{"formula": "orthorhombic Br3 Hg1 Li1", "sg": "Pnma", "xc": "the Bethe-Salpeter equation (on r²SCAN's bands)", "binding energy of the lowest singlet exciton by the Bethe-Salpeter equation [eV]": 0.681, "height of the first bright exciton above the lowest singlet [meV]": 0.000, "separation of the lowest singlet from the first that isn't dark [meV]": 0.000, "total oscillator strength of the first bright exciton [per nm³]": 0.28, "best-polarised oscillator strength of the first bright exciton [per nm³]": 0.8, "height of the lowest singlet exciton above the lowest triplet [meV]": 285.5}
{"formula": "tetragonal Ac5 Ge1 Te4", "sg": "I4/m", "xc": "DFT (PBEsol)", "volume [Å³ per atom]": 35.7}